{"compound": "monoclinic YSb3Se6(2 0 1)", "space_group": "P21/m", "method": "r2SCAN+rVV10", "remark": "perhaps lowered by a distortion", "E_surf [J/m²]": 0.31}